Calculated properties

1. aqueous conversion of [Co(NH2OH)3(H2O)3]²⁺ (octahedral, quartet, ligand bound by 1 O on N and 2 amine N, protonated at O on N ×2 and amine N) to [Co(NH2OH)3(H2O)3]²⁺ (octahedral, doublet, ligand bound by 3 amine N, protonated at O on N ×3), ligand, in any protonation state: hydroxylamine: PBE0-D3(BJ)/SMD//B3LYP-D4 with no outer waters (remark: not checked against measurements) change in standard Gibbs free energy at 25 °C 49.3 kJ mol⁻¹
2. aqueous conversion of [Sb(C2H4NO2)2(OH)(H2O)] (distorted pentagonal pyramidal, singlet, ligand bound by 2 amine N and 2 carboxyl O) to [Sb(C2H4NO2)2(OH)] (seesaw, singlet, ligand bound by 2 amine N and 1 carboxyl O), balanced by liquid water; ligand, in any protonation state: glycinate: r²SCAN-D4/SMD//B3LYP-D4 with no outer waters (remark: not checked against measurements) change in standard Gibbs free energy at 25 °C -1.9 kJ mol⁻¹
3. aqueous conversion of [Ti(C6H4O2)(H2O)4]⁺ (octahedral, doublet, ligand bound by 2 phenolic O) to [Ti(C6H5O2)(OH)(H2O)3]⁺ (octahedral, doublet, ligand bound by 1 phenolic O and 1 phenolic OH, protonated at coordinated phenolic O), balanced by liquid water; ligand, in any protonation state: catecholate: LC-ωPBE-D3(BJ)/SMD//B3LYP-D4 with no outer waters (remark: not checked against measurements) change in standard Gibbs free energy at 25 °C 6.7 kJ mol⁻¹
4. the aqueous conversion of [TiO(C2H3NO2)(OH)2]²⁻ (distorted square pyramidal, singlet, ligand bound by 1 O on N and 1 carbonyl O) to [Ti(C2H3NO2)(OH)4]²⁻ (octahedral, singlet, ligand bound by 1 O on N and 1 carbonyl O), balanced by liquid water; ligand, in any protonation state: acetohydroxamate: LC-ωPBE-D3(BJ)/SMD//B3LYP-D4 with no outer waters (remark: not checked against measurements) change in standard Gibbs free energy at 25 °C 21.2 kJ mol⁻¹
5. the aqueous conversion of [Ce(C2O4)(OH)(H2O)5]⁺ (square antiprismatic, singlet, ligand bound by 2 carboxyl O) to [CeO(C2HO4)(H2O)4]⁺ (pentagonal bipyramidal, singlet, ligand bound by 2 carboxyl O, protonated at carboxyl O), balanced by liquid water; ligand, in any protonation state: oxalate: r²SCAN-D4/SMD//B3LYP-D4 with no outer waters (remark: not checked against measurements) change in standard Gibbs free energy at 25 °C 32.9 kJ mol⁻¹
6. aqueous conversion of [Bi(SO4)(OH)(H2O)5] (distorted pentagonal bipyramidal, singlet, ligand bound by 1 sulfuryl O) to [Bi(SO4)(OH)(H2O)3] (octahedral, singlet, ligand bound by 2 sulfuryl O), balanced by liquid water; ligand, in any protonation state: sulfate: PBE0-D3(BJ)/SMD//B3LYP-D4 with no outer waters (remark: not checked against measurements) change in standard Gibbs free energy at 25 °C -5.2 kJ mol⁻¹
7. aqueous conversion of [Ca(C4H4O6)(OH)(H2O)4]⁻ (distorted octahedral, singlet, ligand bound by 1 carboxyl O, protonated at alcohol O ×2) to [Ca(C4H3O6)(H2O)4]⁻ (capped trigonal prismatic, singlet, ligand bound by 1 alcohol O, 1 alcohol OH and 1 carboxyl O, protonated at coordinated alcohol O), balanced by liquid water; ligand, in any protonation state: L-tartrate: ωB97M-V/SMD//B3LYP-D4 with no outer waters (remark: not checked against measurements) change in standard Gibbs free energy at 25 °C -2.1 kJ mol⁻¹
8. the aqueous conversion of [Sn(C6H4O7)(H2O)]²⁻ (distorted seesaw, singlet, ligand bound by 1 alcohol O and 2 carboxyl O) to [Sn(C6H5O7)(OH)]²⁻ (seesaw, singlet, ligand bound by 1 alcohol OH and 2 carboxyl O, protonated at coordinated alcohol O), balanced by liquid water; ligand, in any protonation state: citrate: ωB97M-V/SMD//B3LYP-D4 with no outer waters (remark: not checked against measurements) change in standard Gibbs free energy at 25 °C 25.2 kJ mol⁻¹
9. aqueous conversion of [Ti(C7H4O3)(OH)4]²⁻ (octahedral, singlet, ligand bound by 1 carboxyl O and 1 phenolic O) to [TiO(C7H4O3)(OH)2]²⁻ (square pyramidal, singlet, ligand bound by 1 carboxyl O and 1 phenolic O), balanced by liquid water; ligand, in any protonation state: salicylate: ωB97M-V/SMD//B3LYP-D4 with 12 explicit outer waters and a learned potential's vibrations (remark: not checked against measurements; unsure by about 10 kJ/mol) change in standard Gibbs free energy at 25 °C 7.0 kJ mol⁻¹
10. aqueous conversion of [RuO(C2O4)(H2O)3] (octahedral, triplet, ligand bound by 2 carboxyl O) to [Ru(C2O4)(OH)2(H2O)2] (octahedral, singlet, ligand bound by 2 carboxyl O), balanced by liquid water; ligand, in any protonation state: oxalate: r²SCAN-D4/SMD//B3LYP-D4 with no outer waters (remark: not checked against measurements) change in standard Gibbs free energy at 25 °C 22.4 kJ mol⁻¹
11. aqueous conversion of [Fe(C6H19N4)(OH)(H2O)2]³⁺ (distorted octahedral, sextet, ligand bound by 3 amine N, protonated at amine N) to [Fe(C6H20N4)(OH)2(H2O)]³⁺ (square pyramidal, sextet, ligand bound by 2 amine N, protonated at amine N ×2), balanced by liquid water; ligand, in any protonation state: triethylenetetramine: LC-ωPBE-D3(BJ)/SMD//B3LYP-D4 with no outer waters (remark: not checked against measurements) change in standard Gibbs free energy at 25 °C 18.5 kJ mol⁻¹
12. aqueous conversion of [Hg(C5H7O2)(H2O)3]⁺ (seesaw, singlet, ligand bound by 1 C) to [Hg(C5H7O2)(H2O)2]⁺ (T-shaped, singlet, ligand bound by 1 C), balanced by liquid water; ligand, in any protonation state: acetylacetonate: ωB97M-V/SMD//B3LYP-D4 with 12 explicit outer waters and a learned potential's vibrations (remark: not checked against measurements; unsure by about 10 kJ/mol) change in standard Gibbs free energy at 25 °C 10.0 kJ mol⁻¹
13. aqueous conversion of [As(C4H2O6)(OH)3]²⁻ (octahedral, singlet, ligand bound by 2 alcohol O and 1 carboxyl O) to [As(C4H3O6)(OH)4]²⁻ (octahedral, singlet, ligand bound by 1 alcohol O and 1 carboxyl O, protonated at alcohol O), balanced by liquid water; ligand, in any protonation state: L-tartrate: ωB97M-V/SMD//B3LYP-D4 with no outer waters (remark: not checked against measurements) change in standard Gibbs free energy at 25 °C 2.5 kJ mol⁻¹
14. the aqueous conversion of [Fe(C7H4O3)(H2O)4]⁺ (octahedral, sextet, ligand bound by 1 carboxyl O and 1 phenolic O) to [Fe(C7H5O3)(OH)(H2O)4]⁺ (octahedral, sextet, ligand bound by 1 carboxyl O, protonated at phenolic O), balanced by liquid water; ligand, in any protonation state: salicylate: r²SCAN-D4/SMD//B3LYP-D4 with no outer waters (remark: not checked against measurements) change in standard Gibbs free energy at 25 °C 19.3 kJ mol⁻¹
15. aqueous conversion of [Ce(H2PO4)2(H2O)6]⁺ (square antiprismatic, doublet, ligand bound by 2 phosphoryl O, protonated at phosphoryl O ×4) to [Ce(H2PO4)2(H2O)7]⁺ (tricapped trigonal prismatic, doublet, ligand bound by 2 phosphoryl O, protonated at phosphoryl O ×4), balanced by liquid water; ligand, in any protonation state: phosphate: ωB97M-V/SMD//B3LYP-D4 with no outer waters (remark: not checked against measurements) change in standard Gibbs free energy at 25 °C 6.1 kJ mol⁻¹
16. aqueous conversion of [V(C2H4O2)(OH)(H2O)4]²⁺ (octahedral, triplet, ligand bound by 1 carboxyl O, protonated at carboxyl O) to [V(C2H3O2)(H2O)5]²⁺ (octahedral, triplet, ligand bound by 1 carboxyl O), balanced by liquid water; ligand, in any protonation state: acetate: r²SCAN-D4/SMD//B3LYP-D4 with no outer waters (remark: not checked against measurements) change in standard Gibbs free energy at 25 °C 9.6 kJ mol⁻¹
17. aqueous conversion of [Zn(C10H8N2)(H2O)4]²⁺ (octahedral, singlet, ligand bound by 2 ring N) to [Zn(C10H8N2)(H2O)3]²⁺ (trigonal bipyramidal, singlet, ligand bound by 2 ring N), balanced by liquid water; ligand, in any protonation state: 2,2′-bipyridine: LC-ωPBE-D3(BJ)/SMD//B3LYP-D4 with no outer waters (remark: not checked against measurements) change in standard Gibbs free energy at 25 °C 1.2 kJ mol⁻¹
18. aqueous conversion of [Sc(NO3)(OH)(H2O)4]⁺ (distorted pentagonal bipyramidal, singlet, ligand bound by 2 O) to [Sc(NO3)(OH)(H2O)3]⁺ (octahedral, singlet, ligand bound by 2 O), balanced by liquid water; ligand, in any protonation state: nitrate: ωB97M-V/SMD//B3LYP-D4 with no outer waters (remark: not checked against measurements) change in standard Gibbs free energy at 25 °C 20.4 kJ mol⁻¹
19. aqueous conversion of [Co(NO3)2(H2O)4]⁺ (octahedral, singlet, ligand bound by 2 O) to [Co(NO3)2(H2O)3]⁺ (octahedral, singlet, ligand bound by 3 O), balanced by liquid water; ligand, in any protonation state: nitrate: LC-ωPBE-D3(BJ)/SMD//B3LYP-D4 with no outer waters (remark: not checked against measurements) change in standard Gibbs free energy at 25 °C 7.4 kJ mol⁻¹
20. aqueous conversion of [Bi(C2H5O7P2)(H2O)4] (roughly pentagonal bipyramidal, singlet, ligand bound by 1 alcohol O and 2 phosphoryl O, protonated at phosphoryl O ×2) to [Bi(C2H5O7P2)(H2O)3] (square pyramidal, singlet, ligand bound by 2 phosphoryl O, protonated at alcohol O and phosphoryl O), balanced by liquid water; ligand, in any protonation state: 1-hydroxyethane-1,1-diphosphonate: LC-ωPBE-D3(BJ)/SMD//B3LYP-D4 with no outer waters (remark: not checked against measurements) change in standard Gibbs free energy at 25 °C 3.1 kJ mol⁻¹
21. aqueous conversion of [Hg(CH2N5)2(H2O)2] (distorted seesaw, singlet, ligand bound by 2 ring N) to [Hg(CH2N5)2(H2O)] (T-shaped, singlet, ligand bound by 2 ring N), balanced by liquid water; ligand, in any protonation state: 5-aminotetrazolate: PBE0-D3(BJ)/SMD//B3LYP-D4 with no outer waters (remark: not checked against measurements) change in standard Gibbs free energy at 25 °C -3.5 kJ mol⁻¹
22. aqueous conversion of [Cu(C2H4NO2)3]⁻ (distorted square pyramidal, doublet, ligand bound by 3 amine N and 2 carboxyl O) to [Cu(C2H4NO2)3(H2O)]⁻ (square pyramidal, doublet, ligand bound by 3 amine N and 1 carboxyl O), balanced by liquid water; ligand, in any protonation state: glycinate: ωB97M-V/SMD//B3LYP-D4 with no outer waters (remark: not checked against measurements) change in standard Gibbs free energy at 25 °C 20.1 kJ mol⁻¹
23. the aqueous conversion of [CeCl2(OH)(H2O)4]⁺ (pentagonal bipyramidal, singlet) to [CeCl2(OH)(H2O)5]⁺ (dodecahedral, singlet), balanced by liquid water: ωB97M-V/SMD//B3LYP-D4 with no outer waters (remark: not checked against measurements) change in standard Gibbs free energy at 25 °C 6.2 kJ mol⁻¹
24. aqueous conversion of [Pd(C2H6NO)(H2O)2]⁺ (square planar, singlet, ligand bound by 1 alcohol O and 1 amine N) to [Pd(C2H7NO)(OH)(H2O)]⁺ (square planar, singlet, ligand bound by 1 alcohol OH and 1 amine N, protonated at coordinated alcohol O), balanced by liquid water; ligand, in any protonation state: ethanolamine: LC-ωPBE-D3(BJ)/SMD//B3LYP-D4 with no outer waters (remark: not checked against measurements) change in standard Gibbs free energy at 25 °C 4.8 kJ mol⁻¹